- PrZn3 (Pnma), (001) surface plane: r2SCAN workfunction 2.99 eV
- La4Mn3CuSi4B12 (C222): r2SCAN calculated E_gap 0.00 eV
- MgZn3O4 (I4/mmm), (105) surface plane: r2SCAN E_surf 1.22 J m-2
- CaMn8O16 (Pc): r2SCAN+U (remark: the magnetic order is undecided) net spin moment 0.00 μ_B/atom
- BiNi2TiO6 (R-3): r2SCAN+U+rVV10 site magnetic moment (max.) 1.70 μ_B, saturation magnetisation μ_0M_s 0.00 T, lowest energy among non-FM spin configurations, referenced to FM -25 meV per magnetic atom
- Mg5I2O12 (R-3): diffusion Monte Carlo on cohesion (with LDA's fixed nodes) cohesive energy E_coh from diffusion quantum Monte Carlo 3.98 eV per atom
- SbB2O3F3 (P1): r2SCAN+rVV10 G 24 GPa, modulus of elasticity 59 GPa
- Co7PtB (F-43m): r2SCAN site magnetic moment (max.) 2.06 μ_B, saturation magnetisation μ_0M_s 1.38 T, absolute DOS spin polarization at E_F 59 %, lowest energy among non-FM spin configurations, referenced to FM 78 meV per magnetic atom
- Bi2O2Se (bismuth oxyselenide) (I4/mmm): r2SCAN G 27 GPa, modulus of elasticity 74 GPa; vs measured: Young's modulus = 59.9 GPa
- Tl4Sb4TeS7 (P1), (11-2) surface plane: r2SCAN+rVV10 E_surf 0.30 J m-2
- Ga2IrO5 (C2/m): r2SCAN density ρ 8.08 g/cc, ΔE vs. competing phases 40 meV/atom, cohesion energy 5.00 eV per atom, density of states at the Fermi level 0.18 per eV per atom
- Mn3CoNi2 (R32): r2SCAN volume 12.2 Å³ per atom
- Sc2Mg3Co3 (P-3m1): r2SCAN (remark: the magnetic order is undecided) site magnetic moment (max.) 1.67 μ_B, saturation magnetisation μ_0M_s 0.27 T, absolute DOS spin polarization at E_F 32 %, lowest energy among non-FM spin configurations, referenced to FM 0.0 meV per magnetic atom
- TiMnRuAl (F-43m): r2SCAN+rVV10 G 43 GPa, modulus of elasticity 119 GPa
- Sc2ZrAl (P4/mmm): r2SCAN (remark: the magnetic order is undecided) net spin moment 0.00 μ_B/atom
- V-phase Ti4Ni4Si7: r2SCAN G 111 GPa, modulus of elasticity 278 GPa
- YZn3GaBi4 (P2_1/c): r2SCAN+rVV10 volume 25.5 Å³ per atom
- InSn3Sb (C2/m): r2SCAN density ρ 5.53 g/cc, ΔE vs. competing phases 57 meV/atom, cohesion energy 2.99 eV per atom, density of states at the Fermi level 0.01 per eV per atom
- CsCuF4 (I4/mcm): PBE0 net spin moment 0.00 μ_B/atom
- NiVF4 (P-42_1m): r2SCAN+U density ρ 4.36 g/cc, ΔE vs. competing phases 53 meV/atom
- Sm2MoMn3Ge4 (C222): r2SCAN G 56 GPa, modulus of elasticity 140 GPa
- Cr2Ge (P-3m1), double counting: fixed, kelvin: 600: PBEsol+DMFT at 600 K with a fixed double counting, paramagnetic E_g (DMFT, paramagnetic) 0.0 eV, maximum persistent local magnetic moment along one axis in the paramagnetic state (DMFT) 3.70 μ_B, largest equal-time local moment along one axis in DMFT 3.94 μ_B
- Si3BN5 (P-3): r2SCAN ΔE_f -1.24 eV per atom
- ScRe2CoB3 (Cmcm), (001) surface plane: r2SCAN E_surf 2.78 J m-2
- Sc2HfN (C2/m): r2SCAN volume 17.3 Å³ per atom
- Cu3InO6 (R-3m): r2SCAN density ρ 5.19 g/cc, ΔE vs. competing phases 241 meV/atom, cohesion energy 3.80 eV per atom, density of states at the Fermi level 0.42 per eV per atom
- Ti2RuSi (F-43m): r2SCAN ΔE_f -0.64 eV per atom
- FeBSe3 (C2/m): r2SCAN+rVV10 density ρ 4.54 g/cc, ΔE vs. competing phases 140 meV/atom, cohesion energy 4.03 eV per atom, density of states at the Fermi level 0.14 per eV per atom
- Hf6Ge (Cm), spin-unpolarized: r2SCAN volume 21.2 Å³ per atom
- BaCo4N2 (I4_1/amd): r2SCAN ΔE_f -0.02 eV per atom
- Fe5Co4Sn (R-3m): r2SCAN net spin moment 2.01 μ_B/atom
- CsFeMoO5 (Pnma), (001) surface plane: r2SCAN ionization energy 5.88 eV